Calculated properties

[r²SCAN+rVV10] P63/mmc Ru(10-11) on P63mc MoN(11-20): work of separation = 4.83 J m⁻², shortest interfacial contact distance = 2.00 Å, ΔΦ (Ru relative to MoN) = 0.866 eV
[r²SCAN+rVV10] Pm-3m Ti3AlN(111) on R-3 MgTiO3(0001) (remark: this method failed a lab check: work of separation): work of separation = 2.23 J m⁻²
[r²SCAN+rVV10] KBr(100)/CuInS₂(110), lattice match 2: work of separation = 0.282 J m⁻², shortest interfacial contact distance = 2.77 Å, interface dipole = -1.41 eV
[r²SCAN+rVV10] MgF₂(101)/BaSiO₃(001): work of separation = 0.989 J m⁻², shortest interfacial contact distance = 2.06 Å, interface dipole = 2.14 eV
[r²SCAN+rVV10] Ba₂BiSbO₆(11-20)/BaSnO₃(110): work of separation = 2.60 J m⁻², shortest interfacial contact distance = 2.02 Å, interface dipole = -0.287 eV
[r²SCAN+rVV10] MgB₉N(0001)/TiO₂(101) (P4₂/mnm): work of separation = 2.08 J m⁻², shortest interfacial contact distance = 1.41 Å, interface dipole = -0.274 eV
[r²SCAN+rVV10] YbSi₂(11-20)/hexagonal CdSe(10-10) (remark: this method failed a lab check: work of separation): work of separation = 0.851 J m⁻²
[r²SCAN+rVV10] Al(111)/rock salt-type MgO(110) interface (remark: this method failed a lab check: a work of adhesion's change between two substrates): work of separation = 2.00 J m⁻², W_adh (upper limit 2 × metal surface energy) = 2.00 J m⁻², contact angle θ = 19.4 degrees